Calculated properties

compound	space group	system	theory	remark	result
α-Al2O3	R-3c	Mg on Al's site next to Mg on Al's site, charge +1, spin 3/2, about C1 symmetry, nucleus: O with 4 Al at 1.87 to 2.03 Å, 3.84 Å from the atom with the most spin	DD-PBE0 on HSE06 geometries	the ground state is unsure	¹⁷O Fermi contact term -2.89 MHz; anisotropic ¹⁷O hyperfine coupling constant b (A∥ = a + 2b) -3.92 MHz; oxygen-17 quadrupole coupling constant (QCC) 1.43 MHz; site spin magnetisation (Voronoi-cell integration) 0.064 electrons
monoclinic HfO2	P21/c	Si on Hf's site next to Si on Hf's site, charge +1, spin 1/2, about C1 symmetry, nucleus: O with 1 Si at 1.75 Å and 2 Hf at 2.27 to 2.59 Å, with the most spin	DD-PBE0 on HSE06 geometries	-	¹⁷O Fermi contact term -55.1 MHz; anisotropic ¹⁷O hyperfine coupling constant b (A∥ = a + 2b) -83.0 MHz; oxygen-17 quadrupole coupling constant (QCC) 7.86 MHz; site spin magnetisation (Voronoi-cell integration) 0.509 electrons
argutite (GeO2)	-	Al_Ge–Va_O, charge 0, spin 1/2, about C2v symmetry, nucleus: O with 3 Ge at 1.87 to 1.93 Å, 1.87 Å from the atom with the most spin	DD-PBE0 on HSE06 geometries	this charge is never the stable one	¹⁷O Fermi contact term -165 MHz; anisotropic ¹⁷O hyperfine coupling constant b (A∥ = a + 2b) -16.2 MHz; oxygen-17 quadrupole coupling constant (QCC) 9.00 MHz; site spin magnetisation (Voronoi-cell integration) 0.109 electrons
hafnon (HfSiO4)	-	F_O–F_O, charge +1, spin 1/2, about C2 symmetry, nucleus: O with 1 Si at 1.63 Å and 2 Hf at 2.13 to 2.24 Å, 3.41 Å from the atom with the most spin, mean of 2 alike	PBEsol on HSE06 geometries	this charge is never the stable one	¹⁷O Fermi contact term -12.9 MHz; anisotropic ¹⁷O hyperfine coupling constant b (A∥ = a + 2b) -2.26 MHz; oxygen-17 quadrupole coupling constant (QCC) -2.31 MHz; site spin magnetisation (Voronoi-cell integration) 0.032 electrons
monoclinic ZrO2	#14	Ru_Zr, charge -1, spin 1/2, about C1 symmetry, nucleus: O with 3 Zr at 2.09 to 2.15 Å, 2.72 Å from the atom with the most spin	hybrid DFT (HSE06)	-	¹⁷O Fermi contact term -22.5 MHz; anisotropic ¹⁷O hyperfine coupling constant b (A∥ = a + 2b) -5.70 MHz; oxygen-17 quadrupole coupling constant (QCC) 1.46 MHz; EFG asymmetry parameter η 0.46; site spin magnetisation (Voronoi-cell integration) 0.038 electrons; s contribution to the site's PAW-sphere spin magnetisation 0.003 electrons
β-Ga2O3	#12	Zn_Ga–Li_i, charge +1, spin 1/2, on the Ga site with 4 O at a mean 1.84 Å, about C1 symmetry, nucleus: O with 2 Ga at 1.90 to 2.01 Å and 1 Zn at 1.92 Å, with the most spin	hybrid DFT (HSE06)	-	¹⁷O Fermi contact term -80.4 MHz; anisotropic ¹⁷O hyperfine coupling constant b (A∥ = a + 2b) -99.5 MHz; oxygen-17 quadrupole coupling constant (QCC) -7.90 MHz; EFG asymmetry parameter η 0.39; site spin magnetisation (Voronoi-cell integration) 0.621 electrons; s contribution to the site's PAW-sphere spin magnetisation 0.014 electrons
α-quartz SiO2	-	F_O–Zr_Si, charge 0, spin 1/2, about C1 symmetry, nucleus: O with 2 Si at 1.61 to 1.62 Å, 3.68 Å from the atom with the most spin	r²SCAN on HSE06 geometries	this charge is never the stable one; in a test radical the isotropic part was over 25% off the all-electron value	¹⁷O Fermi contact term -39.4 MHz; anisotropic ¹⁷O hyperfine coupling constant b (A∥ = a + 2b) -6.60 MHz
rutile (TiO2)	-	Ga_Ti–Ga_Ti, charge -1, spin 1/2, about C2 symmetry, nucleus: O with 2 Ga at 2.04 Å and 1 Ti at 2.16 Å, with the most spin	DD-PBE0 on HSE06 geometries	this charge is never the stable one	¹⁷O Fermi contact term -42.7 MHz; anisotropic ¹⁷O hyperfine coupling constant b (A∥ = a + 2b) -123 MHz; oxygen-17 quadrupole coupling constant (QCC) -12.4 MHz; site spin magnetisation (Voronoi-cell integration) 0.830 electrons